Formula & Case & Functional & Remark & Reaction threshold energy from thermochemistry at 0 K [eV] \\
\hline
the gas-phase dissociative ionization e⁻ + n-C5H12 → CH3CH2CH2CH2CH2⁺ (rearranged) + H + 2 e⁻ & parent molecule: pentane & CCSD(T)//ωB97X-D3(BJ) & - & 11.27 \\
the gas-phase ion-pair formation e⁻ + NiCp(allyl) → Ni(allyl)⁺ + Cp⁻ + e⁻ & - & PBE0-D3(BJ)//ωB97X-D3(BJ) & not checked against measurements & 8.77 \\